Computed values

P2SSe2 (C2/m, #12) by r2SCAN+D3(BJ) => density 3.797 g/cm³, mean distance to the nearest neighbour 2.250 Å, lattice constant a 13.59 Å, lattice constant b 3.502 Å, lattice constant c 9.275 Å, β of the conventional cell 93.27 °